| Formula | Symmetry | Method | Calculated smallest direct band-gap energy Eg,dir [eV] |
|---|---|---|---|
| SrCaSn2O6 | Pmc21 | HSE06 | 4.00 |